First-principles data

With r2SCAN+rVV10, we obtain for hexagonal ordered ZrIrGa0.5Al0.5 (P-6m2) a D(E) averaged from about 0.2 eV below to about 0.2 eV above E_F of 0.615 states/eV per atom.

Calculations on monoclinic TaPtS2Se2 (P2/m) with HSE06+D3(BJ) yield a computed electronic band gap of 0.00 eV.

Calculations on trigonal TaPtSe2Te2 (P-3m1) with rVV10 yield a lowest zone-center optical phonon frequency (negative if imaginary) of 23.63 cm⁻¹.

With DFT-r2SCAN, we obtain for monoclinic ordered Mg0.5Zn0.5S0.5Se0.5 (Pm) (under biaxial strain of +0.8% in the (001) plane) a cell volume per atom of 22.9 A^3/atom.

With DFT-HSE06, we obtain for orthorhombic Ni2CuAl6 intermetallic (Immm) a computed electronic band gap of 0.00 eV.

Calculations on L12 TiPd3 (Pm-3m) (+2.4% biaxial strain in the (111) plane, other dimensions held) with SevenNet-l3i5 (machine-learned potential) yield a lowest zone-center optical phonon frequency (negative if imaginary) of -69.73 cm⁻¹.

Calculations on orthorhombic ordered In0.5Ga0.25Al0.25N (Imm2) (under biaxial strain of +1% in the (001) plane) with DFT-r2SCAN yield a computed min. direct gap of 0.941 eV.

Calculations on orthorhombic gallium aluminum selenide (GaAlSe3) (Cmc21) (+2% axial strain in the [001] direction) with rev-vdW-DF2 yield an electron effective mass of 0.13 m0.

With HSE12s, we obtain for orthorhombic tantalum nickel boride (TaNiB) (Cmcm) (under an applied pressure of 8 GPa) a D(E) averaged from about 0.2 eV below to about 0.2 eV above E_F of 0.229 states/eV per atom.

Calculations on trigonal Pb3Ge3S2Se4 (P-3m1) with PET-OMat-S (machine-learned potential) yield a cell volume per atom of 25.3 A^3/atom.

With rSCAN, we obtain for cubic Sr2AgBi intermetallic (Fm-3m) (remark: doubtful: it includes the strain energy of another functional's geometry) an E_form of -0.72 eV atom⁻¹.

Calculations on MgPd4O8 (R-3m) (+3.6% shear strain between [11-20] and [1-100]) with DFT-r2SCAN yield a ΔE vs. the undeformed cell of -19.57 meV per atom and a τ of -2.536 GPa.